{"compound": "Hf3NbO8", "space_group": "I-42m", "system": "-1.5% uniaxial strain along [001]", "method": "DFT-PBEsol", "energy relative to the unstrained cell [meV/atom]": 2.398, "uniaxial stress, positive in tension [GPa]": -5.020}
{"compound": "rutile GeO2", "space_group": "P42/mnm", "system": "-1% biaxial strain in the (001) plane", "method": "PET-OMat-S (machine-learned potential)", "energy relative to the unstrained cell [meV/atom]": 1.947, "mean in-plane stress, positive in tension [GPa]": -3.277}
{"compound": "PbSn4S5", "space_group": "I4/mmm", "system": "uniaxial strain ε = +2% along [110]", "method": "DFT-PBEsol", "energy relative to the unstrained cell [meV/atom]": 4.058, "uniaxial stress, positive in tension [GPa]": 2.658}
{"compound": "Ge7C", "space_group": "C2/m", "system": "+2.25% (001) biaxial strain", "method": "PET-OMAD-S (machine-learned potential)", "energy relative to the unstrained cell [meV/atom]": 9.787, "mean in-plane stress, positive in tension [GPa]": 3.426}